Calculations on Cu6Zn intermetallic in #148 with r²SCAN+D3(BJ) yield an energy of formation of 0.0 eV per atom.

Calculations on PdCuAl2 intermetallic in #123 with DFT (r2SCAN) yield a lattice constant a of 4.247 Å and a lattice constant c of 3.017 Å.

With DFT (r2SCAN), we obtain for YLuNBi in #129 a lattice constant a of 4.515 Å, a lattice constant c of 8.935 Å, a density of 8.878 g/cm³, a mean distance to the nearest neighbour of 2.467 Å, a mean distance from Y to its nearest neighbour of 2.364 Å and a mean distance from Lu to its nearest neighbour of 2.155 Å.

Calculations on a neutral vacant zinc site in RhPt2Zn intermetallic in #65 (32-atom cell, from the pure elements) with hybrid DFT (HSE06) (remark: doubtful: it includes the strain energy of another functional's geometry) yield a defect formation energy of 2.1 eV.

With DFT (PBEsol), we obtain for copper on the molybdenum site in molybdenum monophosphide in #156 (1 in 18) a density of states within about 0.4 eV of the Fermi level of 0.382 states/eV per atom.

With hybrid DFT (HSE06), we obtain for an ordered InP0.6As0.4(100) slab in #5 (18.8 Å film) an electron affinity of 3.4 eV.

With DFT (r2SCAN), we obtain for CoPt3Cu4 intermetallic in #2 a density of states within about 0.4 eV of the Fermi level of 0.444 states/eV per atom, a spin polarisation near the Fermi level of -22.27 % and a largest spin moment on one atom of 2.098 μB.

With DFT (r2SCAN), we obtain for Co3RuNi4Si4 in Pm a density of states within about 0.4 eV of the Fermi level of 0.465 states/eV per atom, a spin polarisation near the Fermi level of -32.21 %, a shear modulus (Hill average) of 87.13 GPa, a Young's modulus (Hill average) of 229.4 GPa, a largest spin moment on one atom of 1.300 μB and an energy of mixing from CoNiSi and RuNiSi in the Pnma structure of -14.27 meV/atom.

Calculations on Mg2NiS3O in Amm2 with DFT (r2SCAN) yield a mean distance from S to its 4 nearest neighbours of 2.457 Å.

Calculations on TiMoGe2Si2 in F222 with DFT (r2SCAN) yield a density of states within about 0.4 eV of the Fermi level of 0.351 states/eV per atom, a shear modulus (Hill average) of 111.4 GPa, a Young's modulus (Hill average) of 269.2 GPa, a Poisson's ratio (Hill average) of 0.208, a longitudinal speed of sound in a polycrystal of 6.789 km/s and a transverse speed of sound in a polycrystal of 4.121 km/s.

With hybrid DFT (HSE06), we obtain for the (10-10) surface of LaIr2PdAl4 in R-3m (3.7 Å film) (remark: doubtful: it includes the strain energy of another functional's geometry) a surface energy of 1.7 J/m².

With DFT (r2SCAN), we obtain for a sheet of W2SnS4Se2 (remark: doubtful) an ionization potential of 5.8 eV.

With r²SCAN+D3(BJ)-ATM+SOC, we obtain for Rb3LuSc2Po6 in #12 (remark: doubtful: the gap is so narrow that the bands may be inverted) a mean electron mass of 0.60 electron masses.

With r²SCAN+D3(BJ), we obtain for Hf4TeS3H4Br4 in #160 a volume of 19 Å³ per atom.

Calculations on a neutral Li interstitial in Sn4Ge3 in P1 (28-atom cell, Ge-rich) with r²SCAN+D3(BJ) yield a defect formation energy of -0.3 eV.

Calculations on a neutral Mg vacancy (site 2 of 3) in CaMg5Sc4 in P4/mmm (40-atom cell, from the pure elements) with BEEF-vdW (remark: doubtful: it includes the strain energy of another functional's geometry) yield a defect formation energy of 1.5 eV.

With HISS, we obtain for an AcScTeO6(11-20) slab in #149 (10.7 Å film) a computed smallest direct gap of 4.983 eV.

Calculations on the thallium zirconium fluoride Tl2ZrF6 in #164 with AM05 yield a volume of 18 Å³ per atom.

Calculations on Hf4Pt4AlInSb2 in I-4 with vdW-DF-cx yield a mean electron mass of 0.73 electron masses.

With hybrid DFT (HSE06), we obtain for a neutral carbon-on-gallium antisite in titanium gallium carbide Ti2GaC in #166 (64-atom cell, from the pure elements) (remark: doubtful: it includes the strain energy of another functional's geometry) a defect formation energy of 4.3 eV.

With DFT (LDA), we obtain for a sheet of HRhS2 in #31 (1 layer) (remark: doubtful) a hole mass (harmonic mean over directions) of 0.472 m_e.

Calculations on Y8Co3IrPd2 intermetallic in #6 with DFT (r2SCAN) yield a mean distance from Ir to its 8 nearest neighbours of 2.943 Å and a mean distance from Co to its 8 nearest neighbours of 2.918 Å.

With DFT (PBEsol), we obtain for Co2Ni2Cu3 in Cm a lattice constant a of 4.282 Å, a lattice constant b of 2.471 Å, a lattice constant c of 14.31 Å, a density of 9.390 g/cm³, a mean distance to the nearest neighbour of 2.438 Å and a mean distance from Cu to its 12 nearest neighbours of 2.493 Å.

With PET-MAD-S 1.6 (machine-learned potential), we obtain for MgAgCu2 intermetallic in #139 a bulk modulus of 92 GPa.